Simulation summary

BaSrMoWO6 [P4mm, no. 99], 1:1 superlattice by PET-OMat-S (machine-learned potential) => G_Hill 62.01 GPa, Young's modulus E in the Hill approximation 163.9 GPa, ω_max(Γ) of the simulation cell 644.1 cm^-1
Zr4C2SeS [P-6m2, no. 187], 1:1 superlattice by MACE-MPA-0 (machine-learned potential) => G_Hill 99.18 GPa, Young's modulus E in the Hill approximation 247.1 GPa, ω_max(Γ) of the simulation cell 463.0 cm^-1, Poisson's ratio (Hill) 0.246, polycrystalline longitudinal sound velocity 6.746 km/s, transverse acoustic velocity vT in polycrystalline form 3.917 km/s
CdHgSTe [R3m, no. 160] by PET-MAD-S 1.6 (machine-learned potential) => G_Hill 14.84 GPa, Young's modulus E in the Hill approximation 40.22 GPa, elastic stiffness c11 68.88 GPa, elastic stiffness c12 35.49 GPa, elastic stiffness c13 32.22 GPa, elastic stiffness c33 77.77 GPa
Zr3Nb3Hg2 [R32, no. 155], 1:1 superlattice by SevenNet-0 (machine-learned potential) => G_Hill 27.20 GPa, Young's modulus E in the Hill approximation 75.22 GPa, ω_max(Γ) of the simulation cell 166.3 cm^-1, Poisson's ratio (Hill) 0.383, polycrystalline longitudinal sound velocity 3.845 km/s, transverse acoustic velocity vT in polycrystalline form 1.675 km/s
CoPdPtNi2 [Pc, no. 7], 2:2 superlattice by EAM (force field) => G_Hill 57.57 GPa, Young's modulus E in the Hill approximation 156.9 GPa, Poisson's ratio (Hill) 0.363, polycrystalline longitudinal sound velocity 4.596 km/s, transverse acoustic velocity vT in polycrystalline form 2.134 km/s, Debye temperature from elastic constants 307.9 K
Ti2Nb2Si3Pd [Pmmm] by PET-OMAD-S (machine-learned potential) => G_Hill 61.02 GPa, Young's modulus E in the Hill approximation 162.8 GPa, ω_max(Γ) of the simulation cell 394.3 cm^-1, Poisson's ratio (Hill) 0.334, polycrystalline longitudinal sound velocity 6.079 km/s, transverse acoustic velocity vT in polycrystalline form 3.033 km/s
CsCl-type LiAg [Pm-3m, no. 221] by SevenNet-0 (machine-learned potential) => G_Hill 5.33 GPa, Young's modulus E in the Hill approximation 15.32 GPa, elastic stiffness c11 41.94 GPa, elastic stiffness c12 39.52 GPa, elastic stiffness c44 12.56 GPa, Poisson's ratio (Hill) 0.437
H2CaCdO2Cl2 [P3m1, no. 156], 1:1 superlattice by SevenNet-0 (machine-learned potential) => G_Hill 11.41 GPa, Young's modulus E in the Hill approximation 29.81 GPa, ω_max(Γ) of the simulation cell 3663 cm^-1, Poisson's ratio (Hill) 0.306, polycrystalline longitudinal sound velocity 3.547 km/s, transverse acoustic velocity vT in polycrystalline form 1.874 km/s
AlGaP2 [P-4m2, no. 115], 1:1 superlattice by LAK => G_Hill 59.44 GPa, Young's modulus E in the Hill approximation 145.9 GPa, Poisson's ratio (Hill) 0.227, hardness (Vickers, empirical estimate) 8.975 GPa, polycrystalline longitudinal sound velocity 7.307 km/s, transverse acoustic velocity vT in polycrystalline form 4.341 km/s
CoCuAs2P2 [P1, no. 1], 4:4 superlattice by MACE-MPA-0 (machine-learned potential) (remark: doubtful: it relaxed to a cell whose proportions differ from the given one's by over 8%) => G_Hill 32.55 GPa, Young's modulus E in the Hill approximation 87.24 GPa
KNaH2O2 [Pm, no. 6] by MACE-MPA-0 (machine-learned potential) => G_Hill 6.83 GPa, Young's modulus E in the Hill approximation 16.97 GPa, ω_max(Γ) of the simulation cell 3715 cm^-1
Ti2NiCu [P4/nmm, no. 129] by PET-OMat-S (machine-learned potential) => G_Hill 63.38 GPa, Young's modulus E in the Hill approximation 164.7 GPa, elastic stiffness c11 192.1 GPa, elastic stiffness c12 121.3 GPa, elastic stiffness c13 99.76 GPa, elastic stiffness c33 204.4 GPa; vs expt.: Ti2NiCu (amorphous): Young's modulus = 93 GPa
TaSiC2 [I-42d, no. 122] by PET-OMAD-S (machine-learned potential) => G_Hill 69.73 GPa, Young's modulus E in the Hill approximation 188.3 GPa, elastic stiffness c11 303.4 GPa, elastic stiffness c12 178.8 GPa, elastic stiffness c13 167.2 GPa, elastic stiffness c33 264.2 GPa
Cu2ScGaO4 [P-3m1, no. 164], 1:1 superlattice by PBEsol => G_Hill 50.19 GPa, Young's modulus E in the Hill approximation 135.8 GPa, ω_max(Γ) of the simulation cell 743.8 cm^-1, Poisson's ratio (Hill) 0.353, polycrystalline longitudinal sound velocity 6.401 km/s, transverse acoustic velocity vT in polycrystalline form 3.054 km/s
Ag2GaAlO4 [P-3m1] by MACE-MPA-0 (machine-learned potential) => G_Hill 61.74 GPa, Young's modulus E in the Hill approximation 162.6 GPa, elastic stiffness c11 241.5 GPa, elastic stiffness c12 86.50 GPa, elastic stiffness c13 67.09 GPa, elastic stiffness c33 439.3 GPa
Co2PdPtNi2 [P3m1, no. 156], 1:1 superlattice by PET-OMat-S (machine-learned potential) => G_Hill 89.60 GPa, Young's modulus E in the Hill approximation 233.2 GPa, elastic stiffness c11 347.1 GPa, elastic stiffness c12 141.6 GPa, elastic stiffness c13 108.8 GPa, elastic stiffness c33 346.7 GPa